When TiCu2Al3 in P4/mmm is calculated with PET-OMat-S (machine-learned potential), the VRH shear modulus G is 46.39 GPa, the Hill Young's modulus EH is 123.1 GPa, the elastic tensor component C11 is 164.8 GPa, the elastic tensor component C12 is 82.93 GPa, the elastic tensor component C13 is 110.0 GPa and the elastic tensor component C33 is 131.8 GPa. When Al5PAsSb3 in Imm2 is calculated with SevenNet-l3i5+D3(BJ) (machine-learned potential), the VRH shear modulus G is 24.07 GPa, the Hill Young's modulus EH is 64.35 GPa, the ν_VRH is 0.337, the theoretical Vickers hardness (Hv, empirical model) is 3.634 GPa, the longitudinal sound velocity vl (polycrystalline) is 5.016 km/s and the shear sound speed (polycrystalline) is 2.488 km/s. When AuAg4 in I4/m is calculated with PET-OMat-S (machine-learned potential), the VRH shear modulus G is 22.58 GPa, the Hill Young's modulus EH is 62.81 GPa, the elastic tensor component C11 is 120.4 GPa, the elastic tensor component C12 is 80.20 GPa, the elastic tensor component C13 is 87.40 GPa and the elastic tensor component C33 is 112.0 GPa. We ran PET-MAD-S 1.6 (machine-learned potential) on Zr5GeTa2C2 in I4/mmm and found that its VRH shear modulus G is 64.89 GPa, its Hill Young's modulus EH is 168.9 GPa, its maximum zone-centre phonon frequency ω_max of the modelled cell is 673.8 cm^-1, its ν_VRH is 0.301, its longitudinal sound velocity vl (polycrystalline) is 5.160 km/s and its shear sound speed (polycrystalline) is 2.752 km/s.